[transition-state theory on r2SCAN+rVV10] bare (110) face of tungsten, reaction WF6 → WF5* + F* at a full inhibitor layer of butanethiol (bound by BuSH → C4H9S* + ½ H2; 6.1 per nm²), 1.48 nm² cell, gas at 10 Pa (remark: not checked against measurements; from a constrained structure, not a true saddle; its electronic state is in doubt; the adsorbed precursor is ionized, so this holds only at about one per cell; the final products' energy is unknown; the inhibitors move aside, over an unknown barrier; the top may be a constrained point on the way into the layer; with estimated vibrations): log10 of the net rate per site in s⁻¹ at 250 °C, ignoring competing reactions = -18.6, log10 of the net rate per site in s⁻¹ at 400 °C, ignoring competing reactions = -14.4, log10 of the net rate per site in s⁻¹ at 550 °C, ignoring competing reactions = -11.6
[optB88-vdW//r2SCAN+rVV10] hydroxylated m-ZrO₂(1̄11) slab carrying 4.5 bridging OH per nm², reaction O-H* + HfCl4 → O-HfCl3* + HCl at a full inhibitor layer of (dimethylamino)trimethylsilane (bound by SiMe3(NMe2) + H* → SiC3H9* + C2H7N; 3.0 per nm²), 1.33 nm² cell (remark: not checked against measurements; from a constrained structure, not a true saddle; the top may be a constrained point on the way into the layer): apparent barrier (transition state vs. separated reactants) = 1.06 eV, shift of the transition-state energy by the inhibitor, inhibited less uninhibited surface, each at its best site = 3.17 eV
[transition-state theory on r2SCAN+rVV10] Mo native oxide, modeled as a-MoO₃ with 4.1 OH/nm², bis(ethylbenzene)molybdenum adsorbed, 1.46 nm² cell, gas at 10 Pa (remark: not checked against measurements; one patch of a glass that a learned potential made): log10 of the equilibrium fractional coverage by the intact molecule at 250 °C, ignoring reactions = 0.0
[transition-state theory on HSE06-D3(BJ)//r2SCAN+rVV10] wz-CoO(0001) with 5.7 bridging OH nm⁻², as a model of the native oxide on cobalt, reaction HfCp(NMe2)3 → Hf(C5H5)(NMe2)2* + NMe2* (HfCp(NMe2)3 = (cyclopentadienyl)tris(dimethylamido)hafnium), 1.40 nm² cell, gas at 10 Pa (remark: r2SCAN+rVV10 missed its lab check on sticking probabilities; a lower path may exist; includes a rearrangement of the surface; the product can fall back, so it assumes a further step that takes 1 s; with estimated vibrations): log10 of the net rate per site in s⁻¹ at 150 °C, ignoring competing reactions = -0.4, log10 of the net rate per site in s⁻¹ at 250 °C, ignoring competing reactions = -4.0, log10 of the net rate per site in s⁻¹ at 350 °C, ignoring competing reactions = -6.4, log10 of the net rate per site in s⁻¹ at 450 °C, ignoring competing reactions = -8.2
[transition-state theory on rev-vdW-DF2//r2SCAN+rVV10] bare Ru(0001), RuO4 adsorbed on a full inhibitor layer of diethyl sulfide (bound by Et2S → C2H5S* + C2H5*; 2.5 per nm²), less one molecule per cell,, 1.57 nm² cell (remark: not checked against measurements; a structure isn't fully relaxed; with estimated vibrations): E_a(molecular desorption, 250 °C) in the Arrhenius rate law = 4.05 eV, log10 k_des (k_des in s⁻¹) for desorption of the intact molecule at 150 °C = -30.6, log10 k_des (k_des in s⁻¹) for desorption of the intact molecule at 250 °C = -21.3, log10 k_des (k_des in s⁻¹) for desorption of the intact molecule at 350 °C = -15.1
[transition-state theory on ωB97M-V//r2SCAN+rVV10] amorphous SiO₂ with 4.1 OH/nm², bis(ethylcyclopentadienyl)ruthenium adsorbed on a full inhibitor layer of octylphosphonic acid (bound by OctPO3H2 + OH* → PC8H18O3* + H2O; 4.1 per nm²), 1.45 nm² cell (remark: not checked against measurements; one patch of a glass that a learned potential made; the slab has a lower form; with estimated vibrations): log10 k_des (k_des in s⁻¹) for desorption of the intact molecule at 150 °C = 10.9, log10 k_des (k_des in s⁻¹) for desorption of the intact molecule at 250 °C = 12.4
[rev-vdW-DF2//r2SCAN+rVV10] bare TiN(100), reaction Mo(CO)6 → Mo(CO)5* + CO* at a full inhibitor layer of (dimethylamino)dimethyl(octyl)silane (bound by SiMe2(nOct)(NMe2) → SiC12H28N* + ½ H2; 1.1 per nm²), 1.78 nm² cell (remark: not checked against measurements; its electronic state is in doubt): reaction energy from the separated reactants to the adsorbed products = -0.63 eV
[r2SCAN+rVV10] bare (111) face of copper, bis(acetylacetonato)dioxomolybdenum adsorbed, 1.48 nm² cell: minimum interatomic distance between O of the adsorbed molecule and Cu of the substrate surface = 1.98 Å, maximum Mo-O bond strain in the molecule on adsorption = 14 %, net QTAIM (Bader) charge of the adsorbed species = -0.75 e
[transition-state theory on optB88-vdW//r2SCAN+rVV10] hydroxylated rutile SnO2(110), with 4.7 terminal OH and 4.7 bridging OH per nm², MoOCl4 adsorbed, 1.29 nm² cell (remark: not checked against measurements; a lower, reacted state exists; includes a surface proton's move; sensitive to the slab's thickness): E_a(molecular desorption, 250 °C) in the Arrhenius rate law = 1.06 eV, log10 k_des (k_des in s⁻¹) for desorption of the intact molecule at 150 °C = 4.7, log10 k_des (k_des in s⁻¹) for desorption of the intact molecule at 250 °C = 7.1, log10 k_des (k_des in s⁻¹) for desorption of the intact molecule at 350 °C = 8.7, log10 k_des (k_des in s⁻¹) for desorption of the intact molecule at 450 °C = 9.9
[transition-state theory on r2SCAN+rVV10] Mo(110), with half a layer of O in threefold hollows (2×1), bis(ethylcyclopentadienyl)ruthenium adsorbed on a full inhibitor layer of aniline (bound by aniline → C6H6N* + ½ H2; 3.9 per nm²), less one molecule per cell,, 1.82 nm² cell (remark: not checked against measurements; with estimated vibrations): E_a(molecular desorption, 250 °C) in the Arrhenius rate law = 0.70 eV, log10 A (s⁻¹), molecular desorption, 250 °C = 18.2, log10 k_des (k_des in s⁻¹) for desorption of the intact molecule at 150 °C = 9.9, log10 k_des (k_des in s⁻¹) for desorption of the intact molecule at 250 °C = 11.5, log10 k_des (k_des in s⁻¹) for desorption of the intact molecule at 350 °C = 12.6
[optB88-vdW//r2SCAN+rVV10] amorphous HfO₂ with 6.7 OH/nm², GaCl3 adsorbed, 1.19 nm² cell (remark: not checked against measurements; includes a surface proton's move; one patch of a glass that a learned potential made): energy of molecular adsorption, with negative values meaning bound = -2.19 eV
[transition-state theory on r2SCAN+rVV10] hydroxylated h-La₂O₃(0001) with 10.0 OH nm⁻², reaction Ru(tmm)(CO)3 → RuC7H6O3* (in which the surface's O-H bond parts; Ru(tmm)(CO)3 = tricarbonyl(trimethylenemethane)ruthenium) at a full inhibitor layer of butanethiol (bound by BuSH + OH* → C4H9S* + H2O; 5.8 per nm²), less one molecule per cell,, 1.20 nm² cell, gas at 10 Pa (remark: not checked against measurements; a higher saddle may lie on the way; an unconfirmed saddle; other bonds change too; the slab has a lower form; the surface has many forms, and lower ones may exist; with estimated vibrations): common logarithm of the rate coefficient for the reverse process (per second) at 250 °C = 11.2